PBE+U run on EuRu2Ga10 (Cmcm, No. 63) finished: a-axis lattice constant = 9.489 Å, b = 10.16 Å, c-axis length = 9.330 Å
GGA-PBE run on Nb2Co3Ag (R-3m), -1.5% uniaxial strain along [1-100] finished: a-axis lattice constant = 4.807 Å, c-axis length = 12.65 Å, calculated density = 9.165 g cm⁻³, mean nearest-neighbor separation = 2.553 Å, minimum first-shell coordination distance d_min of Nb = 2.794 Å, maximum distance from Nb to its first-shell neighbors = 3.109 Å
GGA-PBE run on Tb2Fe14Ga3C2 (C2/m) finished: a-axis lattice constant = 9.737 Å, b = 8.560 Å, c-axis length = 6.513 Å, conventional-cell β = 98.70 °
r²SCAN run on HSnPO3, 2D slab, uniaxial ΔL/L0 = +1.5% along the in-plane direction orthogonal to a shortest lattice vector finished: a-axis lattice constant = 4.606 Å, b = 6.335 Å, thickness d from the bottommost to the topmost atom = 4.697 Å, minimum first-shell coordination distance d_min of Sn = 2.113 Å, maximum distance from Sn to its first-shell neighbors = 2.166 Å, in-plane transverse strain = -0.103 %